At the ωB97M-V/SMD//B3LYP-D4 with no outer waters level, the WCl(OH)5²⁻ ion in water solution (six-coordinate octahedral, total spin 1) shows an intrinsic atomic orbital (IAO) charge of the W atom of 1.63 e, an IAO charge q(Cl) of the ligand atom of -0.67 e, a ⟨q_IAO⟩ of the OH ligands of -0.59 e, a max q_IAO(H) of 0.373 e and a net spin population (α − β) on W of 1.85.